{"formula": "tetragonal (P42/nmc) ZrO2:Ca with Ca at a cation-site fraction of 3.12% and compensating V_O at an O-site fraction of 1.56%", "case": "clamped to the polar phase's (111) plane at +1% biaxial strain, in its own lowest orientation, one quasi-random Zr31CaO63 cell", "xc": "LDA", "remark": "the same calculation in r2SCAN+rVV10 missed its lab check", "energy relative to the polar o-phase (Pca2_1) film [meV per formula unit]": 2.0}
{"formula": "vacancy-compensated Sc-doped Hf0.5Zr0.5O2 (monoclinic, P21/c) with 6.25% Sc on cation sites and 1.56% vacancies on O sites", "case": "clamped to the polar phase's (111) plane at +1% biaxial strain, in its own lowest orientation, one quasi-random Hf15Zr15Sc2O63 cell", "xc": "r²SCAN+rVV10", "remark": "not checked against measurements", "energy relative to the polar o-phase (Pca2_1) film [meV per formula unit]": 28.1}
{"formula": "polar orthorhombic (Pca21) ZrO2 with Gd on 6.25% of the cation sites and compensating vacancies on 1.56% of the O sites", "case": "clamped to the polar phase's (111) plane at -1% biaxial strain, in its own lowest orientation, one quasi-random Zr30Gd2O63 cell", "xc": "r²SCAN+rVV10", "remark": "not checked against measurements", "energy relative to the polar o-phase (Pca2_1) film [meV per formula unit]": -0.7}
{"formula": "HfO2 with the tetragonal P42/nmc structure", "case": "clamped to the polar phase's (001) plane at -1% biaxial strain, in its own lowest orientation", "xc": "PBEsol", "remark": "the same calculation in r2SCAN+rVV10 missed its lab check", "energy relative to the polar o-phase (Pca2_1) film [meV per formula unit]": 76.3}
{"formula": "non-polar orthorhombic (Pbcn) HfO2 with Ce on 6.25% of the cation sites", "case": "clamped to the polar phase's (001) plane at +2% biaxial strain, in its own lowest orientation, one quasi-random Hf30Ce2O64 cell", "xc": "LDA", "remark": "not checked against measurements", "energy relative to the polar o-phase (Pca2_1) film [meV per formula unit]": 164.5}
{"formula": "Hf0.5Zr0.5O2:Ga (Pca2₁, 6.25% cation-site substitution, 1.56% of O sites vacant for charge balance)", "case": "clamped to the polar phase's (111) plane at +2% biaxial strain, in its own lowest orientation, one quasi-random Hf15Zr15Ga2O63 cell", "xc": "r2SCAN", "remark": "not checked against measurements", "energy relative to the polar o-phase (Pca2_1) film [meV per formula unit]": 0.0}
{"formula": "tetragonal (P42/nmc) ZrO2:Ba with Ba at a cation-site fraction of 3.12% and compensating V_O at an O-site fraction of 1.56%", "case": "clamped to the polar phase's (111) plane at +1% biaxial strain, in its own lowest orientation, one quasi-random Zr31BaO63 cell", "xc": "LDA", "remark": "the same calculation in r2SCAN+rVV10 missed its lab check; the tetragonal cell is distorted, and is tetragonal only on average", "energy relative to the polar o-phase (Pca2_1) film [meV per formula unit]": 5.3}
{"formula": "Ce-doped polar orthorhombic ZrO2 (Pca2₁) with Ce on 6.25% of cation sites", "case": "clamped to the polar phase's (001) plane at -1% biaxial strain, in its own lowest orientation, one quasi-random Zr30Ce2O64 cell", "xc": "PBEsol", "remark": "not checked against measurements", "energy relative to the polar o-phase (Pca2_1) film [meV per formula unit]": 0.0}
{"formula": "antipolar orthorhombic (Pbca) ZrO2 with Y on 6.25% of the cation sites and compensating vacancies on 1.56% of the O sites", "case": "clamped to the polar phase's (001) plane at +1% biaxial strain, in its own lowest orientation, one quasi-random Zr30Y2O63 cell", "xc": "LDA", "remark": "not checked against measurements", "energy relative to the polar o-phase (Pca2_1) film [meV per formula unit]": -12.7}
{"formula": "Hf0.5Zr0.5O2 (monoclinic, P21/c)", "case": "clamped to the polar phase's (001) plane at 0% biaxial strain, in its own lowest orientation, one quasi-random Hf16Zr16O64 cell", "xc": "PBEsol", "remark": "not checked against measurements", "energy relative to the polar o-phase (Pca2_1) film [meV per formula unit]": -50.7}
{"formula": "vacancy-compensated Al-doped ZrO2 (monoclinic, P21/c) with 6.25% Al on cation sites and 1.56% vacancies on O sites", "case": "clamped to the polar phase's (001) plane at 0% biaxial strain, in its own lowest orientation, one quasi-random Zr30Al2O63 cell", "xc": "PBEsol", "remark": "not checked against measurements", "energy relative to the polar o-phase (Pca2_1) film [meV per formula unit]": -36.5}
{"formula": "HfO2:Al (Pca2₁, 6.25% cation-site substitution, 1.56% of O sites vacant for charge balance)", "case": "clamped to the polar phase's (111) plane at -1% biaxial strain, in its own lowest orientation, one quasi-random Hf30Al2O63 cell", "xc": "r2SCAN", "remark": "not checked against measurements", "energy relative to the polar o-phase (Pca2_1) film [meV per formula unit]": 0.0}